DFT results

Within r2SCAN + SOC, GeO$_{6}$Rb$_{4}$Si [Cm, No. 8] is found to have a hole-band spin splitting of 1 meV and a conduction-band spin splitting Δ$_{c}$ of 0.00 meV.
Ba3Fe2TiO8 [Ama2] was studied in r2SCAN+U, where its enthalpy of formation equals -2.71 eV per atom.
Within r2SCAN+rVV10, C$_{5}$H$_{12}$CuIN$_{2}$S [P$\bar{1}$, No. 2] is found to have an average Bader volume per N atom of 13.4 Å3, an average Bader volume per H atom of 6.2 Å3, an average Bader volume per Cu atom of 14.4 Å3, an average Bader volume per C atom of 9.4 Å3, an average Bader volume per S atom of 26.4 Å3 and an average Bader volume per I atom of 49.1 Å3.
EuMn7O12 [Im-3] was studied in r2SCAN+U, where its europium site moment equals 6.38 μ_B and its oxygen site moment equals -0.04 μ_B.
Within r²SCAN, PrRhSi$_{2}$ [Cmcm, No. 63] (remark: metallic, and in good metals electrons carry most of the heat) is found to have a ratio of bulk to shear moduli (K/G) of 2.41, a longitudinal sound velocity of 5.42 km/s, a shear sound velocity of 2.80 km/s, an average acoustic velocity of 3.14 km/s, a Debye temperature (Θ$_{D}$) of 351 K and a minimum phonon thermal conductivity of 0.87 W m-1 K-1.
Within r2SCAN+U, Ni2MnV3(PO4)6 [P1] is found to have an electron effective mass at 13° from [01$\bar{1}$] of 8.8 m_e, an electron effective mass at 17° from the normal to the bc plane of 17 m_e and an electron effective mass at 10° from [011] of 35 m_e.
CuTi$_{3}$Zn$_{2}$ [P4/mmm, No. 123] was studied in r²SCAN, where its reflectance dip wavelength equals 550 nm and its reflectance R(λ$_{dip}$) equals 47 %.
IrMg$_{3}$Y [P2$_{1}$/m, No. 11] was studied in r²SCAN, where its ε″ (interband, 3 eV) equals 10 and its ε″ (interband, 5 eV) equals 5.1.